When C20H20AsF6O4S12 [P-1] is calculated with r²SCAN+rVV10, the EFG Vzz (As) is -1.28 ×10²¹ V/m², the asymmetry parameter of the electric field gradient at As is 0.51, the size of the As NMR quadrupolar coupling CQ is 9.63 MHz and the max. NQR freq. (As) is 5.02 MHz.
When Al1 Ca1 Sr1 [Cmcm, orthorhombic] is calculated with r2SCAN meta-GGA, the interband contribution to ε2 at 0.5 eV is 36, the interband contribution to ε2 at 0.75 eV is 48, the interband contribution to ε2 at 1 eV is 28, the interband contribution to ε2 at 1.25 eV is 19, the interband contribution to ε2 at 1.5 eV is 14 and the interband contribution to ε2 at 2 eV is 9.2.